{"formula": "trigonal PtSn2S3Se3", "sg": "P3m1", "case": "Sb_Sn (site 2 of 2), 1 out of 8", "xc": "MACE-MPA-0+D3(BJ) (machine-learned potential)", "substitutional energy [eV]": 0.79}
{"formula": "rhombohedral IrSr4O6", "sg": "R-3c", "case": "Ag_Ir, 1 out of 4", "xc": "r2SCAN+rVV10", "remark": "doubtful: it includes the strain energy of another functional's geometry", "substitutional energy [eV]": 2.50}
{"formula": "monoclinic ZnCoSr2O2Se2", "sg": "Cm", "case": "S_O (next to 1 Zn), 1 out of 8", "xc": "r2SCAN", "substitutional energy [eV]": 2.32}
{"formula": "orthorhombic FeTaAs", "sg": "Pnma", "case": "Sc_Ta, 1 out of 8", "xc": "LDA", "remark": "doubtful: it includes the strain energy of another functional's geometry", "substitutional energy [eV]": -1.40}
{"formula": "monoclinic Ga8Ni4Ca", "sg": "C2/m", "case": "Pt_Ni, 1 out of 8", "xc": "r2SCAN+rVV10", "remark": "doubtful: it includes the strain energy of another functional's geometry", "substitutional energy [eV]": -0.54}
{"formula": "tetragonal Zn4SrSi3", "sg": "P4/mmm", "case": "Ba_Sr, 1 out of 4", "xc": "PBEsol", "substitutional energy [eV]": -0.07}
{"formula": "orthorhombic Cd2BeO3", "sg": "Cmc2_1", "case": "Hg_Cd, 1 out of 16", "xc": "r2SCAN+SOC", "remark": "doubtful: it includes the strain energy of another functional's geometry", "substitutional energy [eV]": 1.89}
{"formula": "orthorhombic CaBaGe", "sg": "Pnma", "case": "Na_Ca, 1 out of 8", "xc": "MACE-MPA-0 (machine-learned potential)", "substitutional energy [eV]": 0.81}